{"formula": "SrPdIn", "sg": "P-6m2, No. 187", "case": "neutral Pd monovacancy, supercell of 36 atoms", "xc": "r²SCAN+SOC", "electronic density of states near the Fermi level (within about 0.4 eV) [states/eV per atom]": 0.614}
{"formula": "La₃BiSe₂", "sg": "P-3m1, No. 164", "xc": "DFT (r2SCAN)", "electronic density of states near the Fermi level (within about 0.4 eV) [states/eV per atom]": 0.511}
{"formula": "SnSi₅", "sg": "P3m1, No. 156", "case": "neutral Si on the Sn site (site 1 of 2), supercell of 36 atoms", "xc": "hybrid DFT (HSE06)", "electronic density of states near the Fermi level (within about 0.4 eV) [states/eV per atom]": 0.036}
{"formula": "Cu₅Zn₆", "sg": "Immm, No. 71", "xc": "DFT (r2SCAN)", "electronic density of states near the Fermi level (within about 0.4 eV) [states/eV per atom]": 0.272}
{"formula": "Pd₅CuBi", "sg": "P4/mmm, No. 123", "xc": "DFT-PBEsol", "electronic density of states near the Fermi level (within about 0.4 eV) [states/eV per atom]": 0.741}
{"formula": "Hf₃ZrC₃N", "sg": "Cm, No. 8", "xc": "MS0", "electronic density of states near the Fermi level (within about 0.4 eV) [states/eV per atom]": 0.153}
{"formula": "Ta5NbC6", "sg": "P-3m1", "xc": "BEEF-vdW", "electronic density of states near the Fermi level (within about 0.4 eV) [states/eV per atom]": 0.301}
{"formula": "ZrPd₉Sb₂", "sg": "P4/mmm, No. 123", "case": "neutral Pd monovacancy (site 3 of 4), supercell of 24 atoms", "xc": "rVV10", "electronic density of states near the Fermi level (within about 0.4 eV) [states/eV per atom]": 0.499}
{"formula": "NiBiSe", "sg": "P2₁3, No. 198", "xc": "TM", "electronic density of states near the Fermi level (within about 0.4 eV) [states/eV per atom]": 0.500}
{"formula": "HfTiZr6Pd4", "sg": "I4mm", "xc": "hybrid DFT (HSE06)", "electronic density of states near the Fermi level (within about 0.4 eV) [states/eV per atom]": 0.572, "Voigt–Reuss–Hill shear modulus [GPa]": 53.90, "E_Hill [GPa]": 142.4, "maximum zone-centre vibrational frequency of the computational cell [cm^-1]": 248.5, "ν (Hill average)": 0.321, "longitudinal sound speed in the polycrystalline material [km/s]": 4.896}
{"formula": "La₂Cu₂Ga", "sg": "C2/m, No. 12", "case": "neutral Ga on the Cu site, supercell of 35 atoms", "xc": "EV93", "electronic density of states near the Fermi level (within about 0.4 eV) [states/eV per atom]": 0.863}
{"formula": "RhSi₂", "sg": "C2/m, No. 12", "case": "Pd on the Rh site (site 2 of 2), substituted fraction x = 1/12", "xc": "hybrid DFT (HSE06)", "remark": "doubtful", "electronic density of states near the Fermi level (within about 0.4 eV) [states/eV per atom]": 0.184}
{"formula": "delta-Al3Ni2", "sg": "P-3m1", "case": "Li substituting for Al (6-fold site), 1 in 18", "xc": "DFT (r2SCAN)", "electronic density of states near the Fermi level (within about 0.4 eV) [states/eV per atom]": 0.304}
{"formula": "La3Pd", "sg": "Cmcm", "case": "neutral La interstitial, 24-atom cell", "xc": "vdW-DF2", "electronic density of states near the Fermi level (within about 0.4 eV) [states/eV per atom]": 1.297}
{"formula": "V₂FeGa", "sg": "Ama2, No. 40", "case": "neutral vanadium on the Ga site, supercell of 32 atoms", "xc": "DFT-PBEsol", "electronic density of states near the Fermi level (within about 0.4 eV) [states/eV per atom]": 0.793}
{"formula": "D022 tantalum trialuminide", "xc": "HSEsol", "electronic density of states near the Fermi level (within about 0.4 eV) [states/eV per atom]": 0.123}
{"formula": "ordered Hf₀.₂₅Zr₀.₂₅Ti₀.₅N", "sg": "P4/mmm, No. 123", "case": "Mo on the Ti site, substituted fraction x = 1/8", "xc": "vdW-DF-C09", "electronic density of states near the Fermi level (within about 0.4 eV) [states/eV per atom]": 0.447}
{"formula": "Ti4ZnInO2", "sg": "P-6m2", "case": "neutral Ti-on-In antisite, 32-atom cell", "xc": "hybrid DFT (HSE06)", "electronic density of states near the Fermi level (within about 0.4 eV) [states/eV per atom]": 0.377}
{"formula": "MnFeCo2Ni4", "sg": "P4mm", "xc": "OFR2", "electronic density of states near the Fermi level (within about 0.4 eV) [states/eV per atom]": 0.941, "spin polarization around the Fermi energy [%]": -28.69, "highest spin moment of any atom [Bohr magnetons]": 3.331}
{"formula": "Co₂VSiGe", "sg": "Cmcm, No. 63", "xc": "hybrid DFT (HSE06)", "remark": "doubtful: the cells may be in different spin or electronic states, so their differences needn't come from the stated change", "electronic density of states near the Fermi level (within about 0.4 eV) [states/eV per atom]": 0.273, "spin polarization around the Fermi energy [%]": 4.74, "highest spin moment of any atom [Bohr magnetons]": 2.092, "energy of mixing ΔE_mix (reference states: Co₂VSi₂ and Co₂VGe₂, both in space group I4/mmm) [meV atom⁻¹]": -83.21}
{"formula": "YZrHCl", "sg": "R3m", "case": "Bi substituting for Y, 1 in 7", "xc": "DFT-PBEsol", "electronic density of states near the Fermi level (within about 0.4 eV) [states/eV per atom]": 0.664}
{"formula": "famatinite Cu3SbS4", "sg": "I-42m", "xc": "rev-vdW-DF2", "electronic density of states near the Fermi level (within about 0.4 eV) [states/eV per atom]": 0.296}
{"formula": "La₃GeN", "sg": "C2/m, No. 12", "case": "neutral H at an interstitial site, supercell of 30 atoms", "xc": "hybrid DFT (HSE06)", "electronic density of states near the Fermi level (within about 0.4 eV) [states/eV per atom]": 0.548}
{"formula": "Ti2PdSi2", "sg": "C2/m", "xc": "r²SCAN+rVV10+SOC", "electronic density of states near the Fermi level (within about 0.4 eV) [states/eV per atom]": 0.574}